formula & space group & case & theory & result \\
\hline
Li$_{2}$BaCd$_{2}$Ge$_{2}$ & R-3m & - & OFR2 & N(E) within ~0.2 eV of E$_{F}$ 0.254 states/eV per atom \\
W$_{4}$CuAgGa$_{2}$ & Pm & +1.5% equibiaxial strain in (001) & PBEsol & N(E) within ~0.2 eV of E$_{F}$ 0.474 states/eV per atom; strain energy 6.981 meV atom⁻¹; average in-plane stress (tensile positive) 4.511 GPa \\